DFT results

1. Zr3PtNiAuZn3 (space group P3), Sc substituting for Zr, 1 in 9: DFT-PBEsol average DOS within approximately ±0.4 eV of the Fermi level 0.615 states/eV per atom
2. RhCoNi4Al6 (space group Pmm2), neutral nickel vacancy (VNi) (site 2 of 4), simulation box of 24 atoms: DFT-r2SCAN average DOS within approximately ±0.4 eV of the Fermi level 0.349 states/eV per atom, DOS spin polarization near EF -0.05 %, total magnetic moment per cell 2.879 μ_B, maximum atom-resolved spin moment 1.096 μ_B
3. CaPt3B (space group P-31m), neutral calcium self-interstitial (Ca(i)), simulation box of 30 atoms: HISS average DOS within approximately ±0.4 eV of the Fermi level 0.246 states/eV per atom
4. layered perovskite Sr2RuO4, antimony atom occupying a ruthenium lattice site (SbRu), 1 out of 5: DFT-r2SCAN average DOS within approximately ±0.4 eV of the Fermi level 0.363 states/eV per atom
5. Pt4Cu5Ge (space group P-1), neutral Pt vacancy (next to 7 Cu, 2 Ge and 3 Pt), 30-atom cell: r2SCAN+D3(BJ) average DOS within approximately ±0.4 eV of the Fermi level 0.319 states/eV per atom
6. L10 AuCu (space group P4/mmm), Co substituting for Cu, 1 in 16: r2SCAN+rVV10 average DOS within approximately ±0.4 eV of the Fermi level 0.302 states/eV per atom, total magnetic moment per cell 2.087 μ_B, maximum atom-resolved spin moment 2.124 μ_B
7. TiNbSi4 (space group C2/m): HSEsol average DOS within approximately ±0.4 eV of the Fermi level 0.326 states/eV per atom
8. Hf20MoGe11 (space group Amm2): OFR2 average DOS within approximately ±0.4 eV of the Fermi level 0.574 states/eV per atom
9. PdPtGe (space group P63mc), neutral palladium vacancy (VPd), simulation box of 36 atoms: DFT-PBEsol average DOS within approximately ±0.4 eV of the Fermi level 0.355 states/eV per atom
10. TaGeTe4 (space group Cmc21): MS-PBEl average DOS within approximately ±0.4 eV of the Fermi level 0.396 states/eV per atom
11. PtPdF5 (space group C2/c): DFT-r2SCAN average DOS within approximately ±0.4 eV of the Fermi level 0.408 states/eV per atom
12. YPdGa2 (space group Cmcm): DFT (LDA) average DOS within approximately ±0.4 eV of the Fermi level 0.434 states/eV per atom
13. In4SbTe3 (space group I4/mmm): HISS average DOS within approximately ±0.4 eV of the Fermi level 0.300 states/eV per atom
14. NbTi2Mo2S10 (space group Cm), neutral titanium vacancy (VTi) (site 2 of 2), simulation box of 30 atoms: rVV10 (remark: doubtful: the cell, or its vacuum, may be too small for this result) average DOS within approximately ±0.4 eV of the Fermi level 0.474 states/eV per atom
15. Ti2Ni2Zn3 (space group R-3m), Mn substituting for Ni, 1 in 8: HSE12 average DOS within approximately ±0.4 eV of the Fermi level 0.349 states/eV per atom
16. TiNi3Si8 (space group C2/m), antimony atom occupying a silicon lattice site (SbSi) (site 2 of 4), 1 out of 24: DFT-r2SCAN average DOS within approximately ±0.4 eV of the Fermi level 0.391 states/eV per atom
17. La8SiSb5 (space group I-4): HSE03 average DOS within approximately ±0.4 eV of the Fermi level 0.813 states/eV per atom
18. Y3PdNiCuAl3 (space group P3), neutral Y vacancy, 27-atom cell: DFT-r2SCAN average DOS within approximately ±0.4 eV of the Fermi level 0.645 states/eV per atom
19. Ca2Ag3AlSn4 (space group P-4m2), neutral silver self-interstitial (Ag(i)), simulation box of 30 atoms: DFT (LDA) average DOS within approximately ±0.4 eV of the Fermi level 0.239 states/eV per atom
20. ordered PtIn0.5Ga1.5 (space group Pn-3m): DFT-PBEsol (remark: doubtful) average DOS within approximately ±0.4 eV of the Fermi level 0.356 states/eV per atom
21. La2Pd3Zn6 (space group P-62m): DFT-PBEsol average DOS within approximately ±0.4 eV of the Fermi level 0.494 states/eV per atom, Voigt–Reuss–Hill shear modulus 20.30 GPa, E_VRH 56.43 GPa, elastic constant C11 115.2 GPa, elastic constant C12 71.87 GPa, elastic constant C13 71.38 GPa
22. Ta2Co (space group I4/mcm): DFT-PBEsol average DOS within approximately ±0.4 eV of the Fermi level 0.912 states/eV per atom
23. Ba2TiMoO6 (space group I4/mmm), neutral barium vacancy (VBa), simulation box of 30 atoms: DFT-HSE06 average DOS within approximately ±0.4 eV of the Fermi level 0.255 states/eV per atom
24. ordered Ba0.5Sr0.25Ca0.25 (space group F-43m), neutral barium antisite on the calcium site (BaCa), simulation box of 32 atoms: r2SCAN+SOC average DOS within approximately ±0.4 eV of the Fermi level 1.383 states/eV per atom